Crystal, Space group, Theory, Result
intermetallic Mg2NiAu, "P4/mmm, no. 123", r2SCAN, interband ε2 at 0.5 eV 39; interband ε2 at 0.75 eV 17; interband ε2 at 1 eV 14; interband ε2 at 1.25 eV 16; interband ε2 at 1.5 eV 19; interband ε2 at 2 eV 18
calcium copper phosphide (Ca2Cu3P4), "Ibam, no. 72", r2SCAN, interband ε2 at 3 eV 9.2; interband ε2 at 5 eV 9.4
ThSi2-type PuSi2, -, r2SCAN, interband ε2 at 3 eV 14; interband ε2 at 5 eV 12
AuSc4Se2S, "P2/m, no. 10", r2SCAN, interband ε2 at 0.5 eV 42; interband ε2 at 0.75 eV 32; interband ε2 at 1 eV 21; interband ε2 at 1.25 eV 17; interband ε2 at 1.5 eV 15; interband ε2 at 2 eV 11